Computed values

monoclinic C10H10Br4 (space group P21/c) | r²SCAN+rVV10 | C 2p orbital occupancy per atom 3.1 | H 1s orbital occupancy per atom 0.7 | centroid of the occupied H 1s PDOS (E_VBM = 0) -5.54 eV | Br 4p orbital occupancy per atom 5.2 | centroid of the occupied Br 4p PDOS (E_VBM = 0) -1.59 eV
tetragonal Fe4Pd15Zn (space group P4/mmm) | DFT (r2SCAN) | ΔE_f -0.19 eV/atom
tetragonal BeInAlS4 (space group I-4) | DFT (r2SCAN) | E_above_hull 9 meV atom⁻¹ | cohesive energy (E_coh) 4.15 eV/atom | theoretical density 3.15 g/cm³
tetragonal La5Mg4Ag4 (space group I4/m) | DFT (r2SCAN) | La 5d partial density of states at the Fermi level per eV per La atom 1.73 | La 4f partial density of states at the Fermi level per eV per La atom 0.15 | Ag 4d partial density of states at the Fermi level per eV per Ag atom 0.058
monoclinic Y2RhZn (space group P21/m) | DFT (r2SCAN) | unscreened Drude ħω_p 3.52 eV | smallest eigenvalue of the unscreened plasma frequency tensor 2.62 eV | first (lowest) plasmon energy 12.88 eV | −Re(ε)/Im(ε) at a wavelength of 633 nm 0.31 | solar absorptance α_s (opaque) 39 % | fraction of daylight transmitted by a 10-nm-thick film 33 %
cubic MgRhCuGa (space group F-43m) | DFT (r2SCAN) | Re(ε) at 633 nm -4.9 | ε″(633 nm) 6.9
monoclinic Hf2Ag3In2 (space group C2/m) | DFT (r2SCAN) | avg. Bader charge (Hf) 0.79 e | avg. Bader charge (Ag) -0.37 e | avg. Bader charge (In) -0.24 e
CaLa2Cu2Zn2Si4 (space group Immm) | DFT (r2SCAN) | La 5d orbital occupancy per atom 2.4 | E_F-referenced center of mass of the occupied La 5d partial DOS -2.81 eV | La 4f orbital occupancy per atom 0.2 | E_F-referenced center of mass of the occupied La 4f partial DOS -1.89 eV | Cu 3d orbital occupancy per atom 9.7 | E_F-referenced center of mass of the occupied Cu 3d partial DOS -3.51 eV
rhombohedral Ni2(OH)3Cl (space group R-3m) | r²SCAN+U | V/N 10.5 Å3/atom
tetragonal MgRh2Ga2 (space group P4/mbm) | DFT (r2SCAN) | intensity reflection coefficient at 450 nm 48 % | intensity reflection coefficient at 550 nm 53 % | intensity reflection coefficient at 633 nm 54 % | intensity reflection coefficient at 650 nm 54 %
YV2Al4 (space group I4/mmm) | DFT (r2SCAN) | Al–Al nearest-neighbor distance 2.64 angstrom | V–V nearest-neighbor distance 2.64 angstrom | nearest-neighbour Y–Al distance 2.90 angstrom
triclinic C24H26O6S2 (space group P-1) | r²SCAN+rVV10 | electric field gradient V_zz at S -20.3 ×10²¹ V/m² | EFG asymmetry parameter η at the S site 0.36 | unsigned quadrupole coupling constant (QCC) of S 34.1 MHz | highest NQR transition frequency for S 17.4 MHz